First-principles data

Compound	Theory	Remark	Result
a-CoFeNbP (atomic ratio Co:Fe:Nb:P = 48:30:11:11)	DFT (r2SCAN)	a learned potential made the glass	density 8.103 g/cm³; mean coordination 12.4; mean bond length 2.581 Å; formation energy -0.0604 eV/atom
a-GeS (atomic ratio Ge:S = 36:64)	r2SCAN+rVV10	a learned potential made the glass	density 2.876 g/cm³; Young's modulus 20.0 GPa; mean coordination 2.69; mean bond length 2.244 Å; formation energy -0.277 eV/atom
amorphous In42Sn27Ge18Zr13 oxide	r2SCAN with HSE06's shift	a learned potential made the glass	calculated Tauc gap 2.88 eV; refractive index at 633 nm 2.039
a-Si25B6.4Li6O62.6	r2SCAN+rVV10	a learned potential made the glass	density 2.233 g/cm³; Young's modulus 60.7 GPa; mean coordination of the cations 3.79; mean bond length 1.643 Å; formation energy -2.85 eV/atom
a-Ga14.8In13.1Zn9Hf4.1O59	DFT (r2SCAN)	a learned potential made the glass	static dielectric constant 14.6
a-Ga11.7Zn11.3Hf9.4Si6.6O60.9	DFT (r2SCAN)	a learned potential made the glass	static dielectric constant 12.0
a-La26Si11.7O62.3	r2SCAN+rVV10	a learned potential made the glass	density 5.398 g/cm³; Young's modulus 81.1 GPa; mean coordination of the cations 6.16; mean bond length 2.335 Å; formation energy -3.57 eV/atom
a-SiCN:H (20 at.% Si, 64 at.% C, 11 at.% N and 5 at.% H, density 2.925 g/cm³)	r2SCAN+rVV10	a learned potential made the glass	Young's modulus 341 GPa; mean coordination 3.53; mean bond length 1.646 Å; formation energy 0.222 eV/atom; pressure 8.1 GPa